First-principles data

DFT (r2SCAN) gives orthorhombic Ga$_5$La$_2$Pd$_3$ (Ibam) a ⟨q$_{Bader}$⟩(La) of 1.54 e, a ⟨q$_{Bader}$⟩(Pd) of -0.93 e and a ⟨q$_{Bader}$⟩(Ga) of -0.06 e.